We ran DFT-r2SCAN on Mg₆AgSn (P6̄m2) and found that its Ag 4d partial density of states at the Fermi level per eV per Ag atom is 0.026, its Sn 5s partial density of states at the Fermi level per eV per Sn atom is 0.039 and its Sn 5p partial density of states at the Fermi level per eV per Sn atom is 0.52.
We ran DFT-r2SCAN on Ba₂Pt₆SnB (R3̄m) and found that its Ba 5d partial density of states at the Fermi level per eV per Ba atom is 0.19, its Pt 5d partial density of states at the Fermi level per eV per Pt atom is 0.17, its Sn 5s partial density of states at the Fermi level per eV per Sn atom is 0.016, its Sn 5p partial density of states at the Fermi level per eV per Sn atom is 0.25 and its B 2p partial density of states at the Fermi level per eV per B atom is 0.17.
When Co₅B₂P (I4/mcm) is calculated with DFT-r2SCAN, the Co 3d partial density of states at the Fermi level per eV per Co atom is 0.62, the B 2p partial density of states at the Fermi level per eV per B atom is 0.14 and the P 3p partial density of states at the Fermi level per eV per P atom is 0.17.
We ran r2SCAN+U+rVV10 on CsSrMn2I8 (P-3) and found that its Sr 4d partial density of states at the Fermi level per eV per Sr atom is 0.065, its Mn 3d partial density of states at the Fermi level per eV per Mn atom is 0.25 and its I 5p partial density of states at the Fermi level per eV per I atom is 0.85.
We ran DFT-r2SCAN on Ag₃TeS (R3̄) and found that its Ag 4d partial density of states at the Fermi level per eV per Ag atom is 0.16, its Te 5s partial density of states at the Fermi level per eV per Te atom is 0.015, its Te 5p partial density of states at the Fermi level per eV per Te atom is 1.18 and its S 3p partial density of states at the Fermi level per eV per S atom is 0.80.
We ran DFT-r2SCAN on Mn₄Se₂S₃ (C2/m) and found that its Mn 3d partial density of states at the Fermi level per eV per Mn atom is 0.23, its Se 4p partial density of states at the Fermi level per eV per Se atom is 0.44 and its S 3p partial density of states at the Fermi level per eV per S atom is 0.25.
We ran r2SCAN+rVV10 on Ca₃Sb₄ (Fdd2) and found that its Ca 3d partial density of states at the Fermi level per eV per Ca atom is 0.11, its Sb 5s partial density of states at the Fermi level per eV per Sb atom is 0.021 and its Sb 5p partial density of states at the Fermi level per eV per Sb atom is 0.29.
When Ba₂CuAg (Amm2) is calculated with DFT-r2SCAN, the Ba 5d partial density of states at the Fermi level per eV per Ba atom is 0.98, the Cu 3d partial density of states at the Fermi level per eV per Cu atom is 0.053 and the Ag 4d partial density of states at the Fermi level per eV per Ag atom is 0.031.
When Ti5Nb5Sn6 (Amm2) is calculated with DFT-r2SCAN, the Ti 3d partial density of states at the Fermi level per eV per Ti atom is 0.96, the Nb 4d partial density of states at the Fermi level per eV per Nb atom is 0.70, the Sn 5s partial density of states at the Fermi level per eV per Sn atom is 0.012 and the Sn 5p partial density of states at the Fermi level per eV per Sn atom is 0.087.
When AgNiPtO4 (Imma) is calculated with r2SCAN+U, the Ag 4d partial density of states at the Fermi level per eV per Ag atom is 0.40, the Ni 3d partial density of states at the Fermi level per eV per Ni atom is 0.15, the Pt 5d partial density of states at the Fermi level per eV per Pt atom is 0.21 and the O 2p partial density of states at the Fermi level per eV per O atom is 0.22.
When Y3MgPt8 (R3m) is calculated with DFT-r2SCAN, the Y 4d partial density of states at the Fermi level per eV per Y atom is 0.39 and the Pt 5d partial density of states at the Fermi level per eV per Pt atom is 0.30.
We ran DFT-r2SCAN on calcium-intercalated graphite (CaC₆) and found that its Ca 3d partial density of states at the Fermi level per eV per Ca atom is 0.34 and its C 2p partial density of states at the Fermi level per eV per C atom is 0.14.
When Ca₃Ag₂ (P4/mbm) is calculated with DFT-r2SCAN, the Ca 3d partial density of states at the Fermi level per eV per Ca atom is 0.68 and the Ag 4d partial density of states at the Fermi level per eV per Ag atom is 0.032.
We ran DFT-r2SCAN on Ag₁₂Te₆Se (R3̄) and found that its Ag 4d partial density of states at the Fermi level per eV per Ag atom is 0.14, its Te 5s partial density of states at the Fermi level per eV per Te atom is 0.006, its Te 5p partial density of states at the Fermi level per eV per Te atom is 0.93 and its Se 4p partial density of states at the Fermi level per eV per Se atom is 0.96.
When TaCo₃B₂ (Imma) is calculated with DFT-r2SCAN, the Ta 5d partial density of states at the Fermi level per eV per Ta atom is 0.56, the Co 3d partial density of states at the Fermi level per eV per Co atom is 0.62 and the B 2p partial density of states at the Fermi level per eV per B atom is 0.16.
We ran DFT-r2SCAN on Ba₂SrMg₃ (P4/mmm) and found that its Ba 5d partial density of states at the Fermi level per eV per Ba atom is 1.03 and its Sr 4d partial density of states at the Fermi level per eV per Sr atom is 0.92.